Calculated properties

formula & space group & expt. & method & ΔE$_f$ [eV atom⁻¹] \\
\hline
GdHf$_3$Ti$_8$O$_{23}$F & P1 & - & r²SCANh & -3.5 \\
NaBi$_4$S$_7$ & P$\bar{3}$m1 & - & r²SCAN+rVV10 & -0.5 \\
K2TeO3 & P-3 & - & r²SCAN+rVV10 & -1.7 \\
RhPdGa$_2$ & P4/mmm & - & r²SCAN & -0.6 \\
Sc2BiSb & R-3m & - & r²SCAN & -1.0 \\
Li3Zn2In3Se4S4 & P21/m & - & r²SCAN+rVV10 & -1.0 \\
Ba$_5$BiI$_5$ & C2/m & - & r²SCAN+rVV10 & -1.7 \\
rocksalt SrSe & - & formation enthalpy -385.8 kJ/mol (298 K) & r²SCAN+rVV10 & -2.4 \\